DFT results

compound; space group; functional; K0 [GPa]
Hf6Zn7; R-3m, rhombohedral; DFT (r2SCAN); 118
SmRuGe; Pnma, orthorhombic; DFT (r2SCAN); 124
LaYRh2B2N2; P4mm, tetragonal; DFT (r2SCAN); 187
Ca5ScMg6; Immm, orthorhombic; DFT (r2SCAN); 29
Cu2CoO4; Fd-3m, cubic; r²SCAN+U; 185
Sc3Te3Se; I4132; r²SCAN+rVV10; 53
C4H10ClNO; P-1; r²SCAN+rVV10; 14
ScCr6Ge6; Amm2, orthorhombic; DFT (r2SCAN); 90